The (010) facet of La₃In₂Ga₂ (space group C2/m) (t_film = 6.2 Å) was studied in BEEF-vdW (remark: doubtful: it includes the strain energy of another functional's geometry), where its specific surface energy equals 0.91 J/m2.
Within HISS, the (010) facet of YScIn₂N₄ (space group P2₁/m) (t_film = 5.0 Å) (remark: doubtful: it includes the strain energy of another functional's geometry) is found to have a specific surface energy of 2.25 J/m2.
Within PET-OMat-S (machine-learned potential), the (111) surface of VRu3 (space group Pm-3m) (6.5 Å film) is found to have a specific surface energy of 2.21 J/m2.
The (101̄0) facet of Sc₃ZnGa₃Ge₂ (space group P6̄2m) (t_film = 17.6 Å) was studied in r2SCAN, where its specific surface energy equals 1.03 J/m2.
Within r2SCAN, the (100) surface of K2Sn3Te5 (space group C2/m) (6.8 Å film) is found to have a specific surface energy of 0.15 J/m2.
Within r2SCAN, the (10-10) surface of Zr3NiCu2Al3 (space group P-62m) (11.2 Å film) is found to have a specific surface energy of 2.13 J/m2.
The (112̄0) facet of SrFeO₆I (space group P312) (t_film = 5.2 Å) was studied in HSE06 (remark: not the ground state), where its specific surface energy equals 1.20 J/m2.
Within SOGGA, the (110) facet of ZnAl (space group P4/mmm) (t_film = 11.9 Å) (remark: doubtful: it includes the strain energy of another functional's geometry) is found to have a specific surface energy of 1.20 J/m2.
The (010) facet of CsInBr₃ (space group P1̄) (t_film = 7.5 Å) was studied in PET-OMAD-S (machine-learned potential), where its specific surface energy equals 0.11 J/m2.
Within r2SCAN+D3(BJ), the (110) facet of Ti₃CuZn₂ (space group P4/mmm) (t_film = 5.9 Å) is found to have a specific surface energy of 2.25 J/m2.
The (101) facet of TiTa₄Nb₅ (space group P4/mmm) (t_film = 9.6 Å) was studied in rev-vdW-DF2 (remark: doubtful: it includes the strain energy of another functional's geometry), where its specific surface energy equals 2.62 J/m2.
Within r2SCAN, the (100) facet of TiVN (space group P4/nmm) (t_film = 4.5 Å) is found to have a specific surface energy of 2.87 J/m2.
Within sX-LDA, the (110) facet of MgCdSSe (space group Pmn2₁) (t_film = 10.8 Å) (remark: doubtful: it includes the strain energy of another functional's geometry) is found to have a specific surface energy of 0.48 J/m2.
The (100) facet of CrSnO₄ (space group I4̄m2) (t_film = 5.7 Å) was studied in HSE06 (remark: doubtful: it includes the strain energy of another functional's geometry), where its specific surface energy equals 0.85 J/m2.
The (100) facet of ordered FrBr₀.₈I₀.₂ (space group Immm) (t_film = 5.2 Å) was studied in HSE06, where its specific surface energy equals 0.13 J/m2.
The (112̄0) facet of BeCd₂ZnS₄ (space group R3m) (t_film = 3.8 Å) was studied in PBEsol, where its specific surface energy equals 0.28 J/m2.
Within PBEsol, the (0001) facet of Ag₂ZrCl₆ (space group R3̄) (t_film = 11.7 Å) is found to have a specific surface energy of 0.02 J/m2.
The (100) facet of La₂Ir₂Pt₂P₃ (space group I4̄m2) (t_film = 6.1 Å) was studied in r2SCAN+SOC (remark: doubtful: it includes the strain energy of another functional's geometry), where its specific surface energy equals 1.55 J/m2.
Within LDA, the (110) surface of K2Li2SnTe4 (space group Fmm2) (4.3 Å film) (remark: doubtful: it includes the strain energy of another functional's geometry) is found to have a specific surface energy of 0.34 J/m2.
Within r2SCAN, the (112̄0) facet of BeZn₂Te₃ (space group P3m1) (t_film = 4.2 Å) is found to have a specific surface energy of 0.26 J/m2.
The (0001) facet of Ta₂Mo₃ (space group R3̄m) (t_film = 9.3 Å) was studied in PET-OMat-S (machine-learned potential), where its specific surface energy equals 3.19 J/m2.
The (101̄0) facet of Sc₃RuCo₂Sn₃ (space group P6̄2m) (t_film = 19.2 Å) was studied in BEEF-vdW (remark: doubtful: it includes the strain energy of another functional's geometry), where its specific surface energy equals 1.42 J/m2.
The (100) facet of HfCuSiAs (space group P4/nmm) (t_film = 7.2 Å) was studied in AM05 (remark: doubtful: it includes the strain energy of another functional's geometry), where its specific surface energy equals 1.92 J/m2.
The (112̄0) facet of NaScS₂ (space group R3̄m) (t_film = 5.6 Å) was studied in SevenNet-l3i5 (machine-learned potential), where its specific surface energy equals 0.82 J/m2.